Simulation summary

* (111)-cut slab of cubic ZrO2 (P-43m) with 4 cationic layers and vacuum on both sides, symmetry-restricted, without adsorbates: r²SCAN+rVV10 (remark: not checked against measurements) parent-crystal ΔE vs. bulk monoclinic (P21/c) 88.4 meV per cation